First-principles data

We ran first-order quasi-harmonic phonons in HSE06 (with r2SCAN's k-mesh correction) on MgZrO3 [R-3] and found that its coefficient of linear thermal expansion αb along b at 300 K calculated with the HSE06 hybrid functional is 7.4 ×10⁻⁶ K⁻¹, its axial TEC (1/c)(dc/dT) at 300 K from HSE06 is 11.0 ×10⁻⁶ K⁻¹, its CLTE in the direction of lowest expansion (HSE06, 300 K) is 7.4 ×10⁻⁶ K⁻¹ and its HSE06 maximum directional coefficient of thermal expansion at 300 K is 11.0 ×10⁻⁶ K⁻¹.